First-principles data

At the HSE06 ΔSCF on r2SCAN+rVV10 geometries level, a C atom (in C5H13O2Si; bonded to 2 H and 2 C) of the adsorbed product of the step N-H* + Si(nPr)(OMe)3 → N-Si(nPr)(OMe)2* + MeOH on β-Si3N4(0001) with 6.0 NH2 and 6.0 NH per nm² (coverage 0.67 per nm²) (remark: not checked against measurements; the product may have lower forms) shows a core-level C 1s binding-energy shift (relative to C bonded to 2 H and 2 C in gaseous Si(nPr)(OMe)3) of -1.33 eV. At the HSE06 hybrid DFT level, migration of the H interstitial in monoclinic ZrO2 [P21/c] (path: the lowest for long-range travel within one plane, charge +1) (remark: not checked against measurements) shows a barrier height for migration of 0.48 eV. At the harmonic transition-state theory on optB88-vdW//rev-vdW-DF2 level, the dissociation step Mo(CO)2(ad) → Mo(CO)(ad) + CO(ad) on β-Mo2N(001) with mixed Mo/N termination (remark: the same calculation in rev-vdW-DF2 missed its lab check on barriers; the saddle has no imaginary mode on a rigid slab) shows a log10 of the reverse rate constant in s⁻¹ at 300 °C, per site at unit coverages of 10.9. According to r2SCAN+rVV10, wurtzite GaN with 4.17% Mg and 4.17% Hf on the cation sublattice (stress-free, one quasi-random Ga44Mg2Hf2N48 cell) has a V/N_cation of 23.01 Å^3, a c/a ratio of 1.621 and a ū (cell-averaged internal parameter) of 0.3779. According to r2SCAN + harmonic transition-state theory, migration of the H interstitial in NbN [P-6m2] (no tunneling, in the fastest direction, along [001]) (remark: not checked against measurements) has a log10 of the diffusion coefficient in m²/s at 100 °C of -24.0, a log10 of the diffusion coefficient in m²/s at 400 °C of -15.7, a log10 of the diffusion coefficient in m²/s at 800 °C of -11.7, an effective activation energy of diffusivity, −kB d(ln D)/d(1/T), at 400 °C of 1.40 eV and a log10 of the diffusion pre-exponential factor D0 (m²/s) at 400 °C of -5.2. At the r2SCAN + SOC level, Ba2Mg17 [R-3m] (r2SCAN structure) shows an average carrier speed at the Fermi level of 4.81 ×10⁵ m/s. At the DFT (PBEsol) level, an Cu_4 cluster adsorbed on the α-cristobalite SiO2(101) surface at a coverage of 4.9 single silanols/nm² (unreacted with the surface) (remark: the same calculation in r2SCAN+rVV10 missed its lab check; the flat form isn't level) shows an energy of the heaped or upright form less the flat-lying form of 0.21 eV. According to rev-vdW-DF2, the reaction CH2CCH* → CHCCH* + H* on Mo(321) (remark: this method missed its lab check) has an activation energy from the adsorbed reactant of 0.58 eV. According to RPBE on rescaled rev-vdW-DF2 geometries, one F atom filling a single Cu vacancy 3.5 Å beneath the Al-terminated (001) facet of CuAl2 (θ) (F relaxes off the site) (remark: the same calculation in rev-vdW-DF2 missed its lab check on pure metals) has a formation energy of substitutional F on the Cu site relative to HF(g) − 1/2 H2(g) and Cu(s) of 1.15 eV. At the r2SCAN+rVV10 level, In-doped m-Hf0.5Zr0.5O2 (P21/c), 12.5 cat% In, with 3.12% compensating O vacancies (stress-free, one quasi-random Hf14Zr14In4O62 cell) shows a ρ of 7.754 g cm⁻³ and an effective IR-active phonon frequency of 342 1/cm. According to HSE06 on r2SCAN geometries, 4H-SiC (P63mc) with a substitutional As concentration of 1.0×10²¹/cm³ (2.08% of C lattice sites) (periodic array of neutral dopants, site beside 4 Si (hexagonal), at the undoped r2SCAN lattice, site symmetry 3m, no spin-orbit coupling) (remark: this method missed its lab check; another form is close in energy, and other methods may prefer it) has an optical effective mass along the c axis (undoped host, rigid bands, same electron concentration) of 0.616 m0 and a m*_opt ⊥ c (undoped host, rigid bands, same n) of 0.364 m0. At the optB88-vdW//rev-vdW-DF2 level, TaNI adsorbed on N-terminated ε-TaN(10-11) (remark: the same calculation in rev-vdW-DF2 missed its lab check) shows a formation energy w.r.t. Ta(s) + HI(g) + NH3(g) + H2(g) of -3.21 eV. According to RPBE//r2SCAN+rVV10, the reaction Al(HCOO)* + F* + HCOOH(g) → Al(HCOO)2* + HF(g) at a top Al atom (originally bonded to 4 F and 2 O) on AlOF in the amorphous phase (in a rebuilt form of the surface, 1.39 nm² cell) (remark: not checked against measurements; a state may be metastable; one site of one small amorphous model) has a ligand uptake energy (negative = exothermic) of 0.69 eV. According to ωB97M(2)//PBE0-D3(BJ), the gas-phase reaction MoO2(Me-amd)2 + NH3 → MoO2(NH2)(Me-amd) + HMe-amd (Me-amd: N,N'-dimethylacetamidinato) (remark: not checked against measurements; the saddle lies below the separated products; the barrier from the reactants' complex may be much higher) has a one-step barrier height in enthalpy at 298 K with respect to the free reactants of 22.5 kJ mol⁻¹. According to ωB97M-V without VV10//ωB97X-D3(BJ), gaseous CdI2 (name: cadmium diiodide) (remark: not checked against measurements) has an orientationally averaged static electronic polarizability of 15.7 Å^3. At the optB88-vdW//rev-vdW-DF2 level, the elementary step CH3OH* → CH3O* + H* on Cl-covered Rh(111) with 6.0 preadsorbed Cl atoms per nm² (1.01 nm² cell) (remark: not checked against measurements) shows a ΔE of reaction with adsorbates at infinite separation of 0.55 eV.